Computed values

## TaCl₅ + CH₃OH → Ta(CH₃O)Cl₄ + HCl (gas-phase protonolysis)
ωB97X-D3(BJ) results
length of the reacting Ta–Cl bond in the first reactant: 2.27 Å
Mayer bond order of the reacting Ta-Cl bond in the first reactant: 1.22
atomic charge of Ta in the first reactant from Hirshfeld population analysis: 0.61 e
r(H-O) for the reacting bond of reactant 2: 0.96 Å
Mayer bond order (MBO) of the reactive H–O bond in the second reactant: 0.98

## 4H-SiC (space group P63mc), Ti on Si's site next to a vacancy of C, on the hexagonal site of C and the quasi-cubic site of Si, net spin 1 μB at charge +1 and 0 μB at charge 0
DD-r2SCAN results
remark: the spin is unsure; a lower electronic state was found; such values missed their lab check
full width at half maximum of the emission band at 0 K for electron capture at charge +1: 0.38 eV
spectral width of the emission at T = 0 K (h⁺ capture, initial q = 0): 0.39 eV

## silanol-terminated SiO₂ (α-cristobalite, (101) face) with 4.9 single ≡Si–OH sites per nm², C atom (in CHCl2HfO2; bonded to H and 2 O) of the adsorbed product of the step O-HfCl3* + HCOOH → O-HfCl2(O2CH)* + HCl (earlier: HfCl4 binds at O-H and loses Cl as HCl), surface concentration Γ = 0.61 nm⁻²
r2SCAN on r2SCAN+rVV10 geometries results
remark: the product may have lower forms
initial-state Bader charge of C (no core hole): 1.61 e

## electron-induced cleavage of a free Ru(CO)₄(N₂) molecule into neutral Ru(CO)₃(N₂), the CO⁺ fragment ion and 2 outgoing electrons
ωB97M-V//ωB97X-D3(BJ) results
remark: not checked against measurements
thermodynamic threshold energy at 0 K: 15.32 eV